Simulation summary

crystal & symmetry & system & method & remark & formation energy [eV] \\
\hline
copper germanium telluride & Cc, No. 9 & neutral interstitial hydrogen, 36-atom host supercell, chemical potentials taken from the elemental phases & DFT-PBEsol & - & 1.01 \\
In$_{2}$Al$_{2}$BAs$_{5}$ & R3m, No. 160 & neutral indium vacancy defect (site 2 of 2), 40-atom host supercell, chemical potentials taken from the elemental phases & DFT (r2SCAN) & doubtful & 2.61 \\
In2Ga5P2As5 & Cm & neutral In vacancy (next to 1 As and 3 P), 42-atom cell, from the pure elements & SCAN & doubtful: it includes the strain energy of another functional's geometry & 4.24 \\
InGa$_{5}$As$_{6}$ & P-4m2, No. 115 & neutral gallium vacancy defect (site 3 of 3), 24-atom host supercell, chemical potentials taken from the elemental phases & DFT (r2SCAN) & - & 3.67 \\
RhCu5 & Cmmm & neutral Rh vacancy, 36-atom cell, Cu-rich & r2SCAN+SOC & doubtful: it includes the strain energy of another functional's geometry & 1.18 \\
Ti4Nb3Pt2 & P-3m1 & neutral Ti vacancy (next to 4 Nb, 4 Pt and 6 Ti), 36-atom cell, from the pure elements & DFT (r2SCAN) & - & 3.05 \\
Ga3Al3P4As2 & Cm & neutral Al vacancy (next to 4 P), 36-atom cell, from the pure elements & optB88-vdW & doubtful: it includes the strain energy of another functional's geometry & 4.78 \\
magnesium metasilicate & Imm2, No. 44 & neutral oxygen vacancy defect (site 4 of 4), 30-atom host supercell, chemical potentials taken from the elemental phases & DFT (LDA) & doubtful: it includes the strain energy of another functional's geometry & 6.88 \\
NaSr2InBr6 & R3 & neutral Sr vacancy (site 2 of 2), 30-atom cell, from the pure elements & DFT (r2SCAN) & doubtful: a reported test of magnetic order or of stability may not show what is said of it & 5.72 \\
RbCu$_{2}$Br$_{3}$ & Cmcm, No. 63 & neutral bromine vacancy defect (5-fold site), 24-atom host supercell, chemical potentials taken from the elemental phases & hybrid DFT (HSE06) & doubtful: it includes the strain energy of another functional's geometry & 3.37 \\
HfZr$_{2}$TiN$_{4}$ & P3m1, No. 156 & neutral nitrogen vacancy defect (next to 3 Hf and 3 Zr), 32-atom host supercell, chemical potentials taken from the elemental phases & r2SCAN+rVV10 & - & 3.95 \\
La$_{2}$Pt$_{4}$GeSi$_{3}$ & P-4m2, No. 115 & neutral lanthanum on the platinum site (site 1 of 3), 30-atom host supercell, chemical potentials taken from the elemental phases & DFT-PBEsol & - & 2.48 \\
NiCu$_{5}$Al$_{2}$ & P4/mmm, No. 123 & neutral aluminum vacancy defect (next to 8 Cu and 4 Ni), 32-atom host supercell, chemical potentials taken from the elemental phases & DFT-PBEsol & - & 2.77 \\
Mg3MoO6 & R-3 & neutral Mg interstitial, 40-atom cell, from the pure elements & mBEEF & doubtful: it includes the strain energy of another functional's geometry & -0.71 \\
LuAl3C3 & P63/mmc & neutral Lu vacancy, 56-atom cell, from the pure elements & hybrid DFT (HSE06) & doubtful: it includes the strain energy of another functional's geometry & 7.78 \\
Rb$_{2}$FeI$_{4}$ & P2$_{1}$, No. 4 & neutral iodine vacancy defect (site 1 of 4), 28-atom host supercell, chemical potentials taken from the elemental phases & DFT (r2SCAN) & - & 2.49 \\
HgZn$_{2}$STe$_{2}$ & P3m1, No. 156 & neutral tellurium vacancy defect (next to 3 Hg and 1 Zn), 24-atom host supercell, chemical potentials taken from the elemental phases & DFT (r2SCAN) & - & 0.97 \\
Sc$_{8}$Se$_{3}$S$_{4}$ & C2/m, No. 12 & neutral native selenium interstitial, 30-atom host supercell, chemical potentials taken from the elemental phases & PET-OMAD-S (machine-learned potential) & - & -3.51 \\
Mo$_{2}$S$_{3}$Te & P2/m, No. 10 & neutral native sulfur interstitial, 24-atom host supercell, chemical potentials taken from the elemental phases & DFT (LDA) & doubtful: it includes the strain energy of another functional's geometry & 0.42 \\
HfPtGe & Pnma, No. 62 & neutral native germanium interstitial, 24-atom host supercell, chemical potentials taken from the elemental phases & DFT (r2SCAN) & - & 5.96 \\
Ga$_{5}$Al$_{3}$As$_{8}$ & P1, No. 1 & neutral gallium vacancy defect (site 4 of 5), 32-atom host supercell, chemical potentials taken from the elemental phases & DFT (r2SCAN) & doubtful & 3.76 \\
La$_{5}$GaTe$_{8}$ & I-4, No. 82 & neutral tellurium vacancy defect (site 1 of 2), 28-atom host supercell, chemical potentials taken from the elemental phases & DFT-PBEsol & - & 2.98 \\
In$_{2}$GaSb$_{3}$ & P3m1, No. 156 & neutral indium vacancy defect (site 3 of 4), 36-atom host supercell, chemical potentials taken from the elemental phases & rMS-RPBEl & doubtful: it includes the strain energy of another functional's geometry & 2.01 \\
MnBi$_{2}$Se$_{4}$ & I4$_{1}$/amd, No. 141 & neutral selenium vacancy defect, 28-atom host supercell, chemical potentials taken from the elemental phases & PET-OMat-S (machine-learned potential) & - & 1.78 \\
Al5PSb4 & I-4 & neutral Al vacancy (next to 4 Sb), 40-atom cell, from the pure elements & PBEsol+D3(BJ) & doubtful: it includes the strain energy of another functional's geometry & 2.74 \\
Mg$_{2}$CdZn$_{3}$S$_{6}$ & Cm, No. 8 & neutral sulfur vacancy defect (next to 3 Mg and 1 Zn), 48-atom host supercell, chemical potentials taken from the elemental phases & MACE-MPA-0 (machine-learned potential) & - & 4.25 \\
beryllium monoxide & P6$_{3}$/m, No. 176 & neutral beryllium vacancy defect, supercell size: 36 atoms, chemical potential limit: Be-rich & PET-OMat-S (machine-learned potential) & - & 8.40 \\
Ga$_{2}$Al$_{3}$As$_{5}$ & C2, No. 5 & neutral aluminum vacancy defect (site 1 of 2), 40-atom host supercell, chemical potentials taken from the elemental phases & DFT (LDA) & doubtful: it includes the strain energy of another functional's geometry & 4.36 \\
Bi$_{2}$Sb$_{4}$Te$_{9}$ & P3m1, No. 156 & neutral tellurium vacancy defect (site 3 of 9), 45-atom host supercell, chemical potentials taken from the elemental phases & rVV10 & - & 1.62 \\
Pt$_{2}$CuIn & I4/mmm, No. 139 & neutral copper vacancy defect, 32-atom host supercell, chemical potentials taken from the elemental phases & SevenNet-l3i5 (machine-learned potential) & - & 0.50 \\
TiNb$_{4}$C$_{4}$ & I4/m, No. 87 & neutral niobium on the titanium site, 36-atom host supercell, chemical potentials taken from the elemental phases & BEEF-vdW & doubtful: it includes the strain energy of another functional's geometry & 0.56 \\
Rb$_{2}$CaNiF$_{6}$ & Fm-3m, No. 225 & neutral calcium on the rubidium site, 30-atom host supercell, chemical potentials taken from the elemental phases & r2SCAN+rVV10 & doubtful: it includes the strain energy of another functional's geometry & 0.17 \\